{"formula": "wurtzite AlN", "sg": "P63mc", "case": "Mg on Al's site next to S on N's site, charge +1, spin 1/2, about Cs symmetry, nucleus: N with 4 Al at 1.86 to 1.90 Å, 2.96 Å from the atom with the most spin, mean of 2 alike", "xc": "PBEsol on HSE06 geometries", "isotropic hyperfine parameter A_iso of ¹⁴N [MHz]": 0.49, "nitrogen-14 anisotropic hyperfine parameter (A∥ − a)/2 [MHz]": 1.92, "¹⁴N nuclear quadrupole coupling constant [MHz]": -0.09, "atomic spin population (Voronoi partitioning) [electrons]": 0.035}